Zn3Au4Mn in P4/mmm by PBEsol+DMFT (remark: not the ground state) -> largest lasting moment of a d shell in the paramagnet 3.824 μB, largest instantaneous moment of a d shell 3.909 μB
VMo3S3Se5 in P3m1, As_Se (site 4 of 5), 1/15 substitution by PBEsol+DMFT -> largest lasting moment of a d shell in the paramagnet 0.543 μB, largest instantaneous moment of a d shell 1.832 μB
NbMnAs in P-62m, neutral Mn-on-As antisite (next to 3 Mn and 6 Nb), 27-atom cell by PBEsol+DMFT (remark: not the ground state) -> largest lasting moment of a d shell in the paramagnet 2.295 μB, largest instantaneous moment of a d shell 2.870 μB
iron arsenide, slab cut parallel to the (001) plane, ca. 9 Å thick, outermost arsenic exchanged for antimony by PBEsol+DMFT -> largest lasting moment of a d shell in the paramagnet 1.821 μB, largest instantaneous moment of a d shell 2.283 μB, mass enhancement of the quasiparticles 3.303
NbTaS4 in P2/m by PBEsol+DMFT -> largest lasting moment of a d shell in the paramagnet 0.171 μB, largest instantaneous moment of a d shell 1.684 μB, mass enhancement of the quasiparticles 1.078
MnTiBa2Se6 in P-3m1 by PBEsol+DMFT -> largest lasting moment of a d shell in the paramagnet 2.978 μB, largest instantaneous moment of a d shell 3.244 μB
Ti4Cu2O in Fd-3m, Ir substituting for Cu, 1 in 8 by PBEsol+DMFT -> largest lasting moment of a d shell in the paramagnet 0.430 μB, largest instantaneous moment of a d shell 1.688 μB
TiIrCo in P63/mmc by PBEsol+DMFT -> largest lasting moment of a d shell in the paramagnet 0.187 μB, largest instantaneous moment of a d shell 1.592 μB, mass enhancement of the quasiparticles 1.257
Fe3Ge in Fm-3m, Cd substituting for Fe (next to 8 Fe), 1 in 24 by PBEsol+DMFT -> largest lasting moment of a d shell in the paramagnet 2.345 μB, largest instantaneous moment of a d shell 2.603 μB
Rh2BaGeP in I4mm by PBEsol+DMFT -> largest lasting moment of a d shell in the paramagnet 0.000 μB, largest instantaneous moment of a d shell 1.190 μB, mass enhancement of the quasiparticles 1.043
TaPd5Al in P4/mmm, Nb substituting for Ta, 1 in 4 by PBEsol+DMFT -> largest lasting moment of a d shell in the paramagnet 0.390 μB, largest instantaneous moment of a d shell 1.769 μB
TiNb2Mo in Fm-3m by PBEsol+DMFT -> largest lasting moment of a d shell in the paramagnet 0.294 μB, largest instantaneous moment of a d shell 1.753 μB, mass enhancement of the quasiparticles 1.167
Cr3Si-type PtNb3 by PBEsol+DMFT -> largest lasting moment of a d shell in the paramagnet 0.149 μB, largest instantaneous moment of a d shell 1.737 μB
CuRb4Si2O7 in P-1 by PBEsol+DMFT -> largest lasting moment of a d shell in the paramagnet 0.814 μB, largest instantaneous moment of a d shell 0.921 μB
MnCu2SiS4 in I-42m, neutral Cu_Si, supercell of 32 atoms by PBEsol+DMFT -> largest lasting moment of a d shell in the paramagnet 4.734 μB, largest instantaneous moment of a d shell 4.764 μB
Zr5TiN6 in P-3m1, neutral N vacancy (site 2 of 3), 36-atom cell by PBEsol+DMFT -> largest lasting moment of a d shell in the paramagnet 0.107 μB, largest instantaneous moment of a d shell 1.440 μB